Calculated properties

Calculations on HgKCl3 (space group Pm-3m) with PET-MAD-S 1.6 (machine-learned potential) yield a cell volume per atom of 29.2 Å^3/atom.

With GGA-PBEsol, we obtain for Mg2CdHg3O6 (space group R3) (-1% biaxial strain in the (0001) plane) an E_strained − E_unstrained of 0.917 meV/atom and a ⟨σ∥⟩ (tension positive) of -0.975 GPa.

With MACE-MPA-0 (machine-learned potential), we obtain for IrPd3Si4 (space group Pm) a cell volume per atom of 14.7 Å^3/atom.

With GGA-PBE, we obtain for Al3Zn (space group Pm-3m) a wavenumber of the lowest-lying optical phonon at the Brillouin zone centre (negative if imaginary) of 124.8 cm⁻¹.

Calculations on TaInK4Cl12 (space group R-3m) (+3% biaxial strain parallel to (0001), zero out-of-plane strain) with GGA-PBEsol yield a hole effective mass mh* harmonically averaged over directions of 2.368 m_e, an E_strained − E_unstrained of 1.921 meV/atom and a ⟨σ∥⟩ (tension positive) of 0.616 GPa.

Calculations on Mo2C (dimolybdenum carbide) (space group Pbcn) with PW91 yield a DOS near EF (about ±0.4 eV) of 0.585 states/eV per atom.

Calculations on OsSb2 (osmium diantimonide) (space group Pnnm) with GGA-PBE (remark: without LO-TO splitting) yield a highest phonon wavenumber at q = 0 (without LO–TO splitting) of 225 cm⁻¹.

Calculations on InAl2Sc3N6 (space group C2/m) with LDA (remark: doubtful: it includes the strain energy of another functional's geometry) yield a ΔEf of -1.61 eV per atom.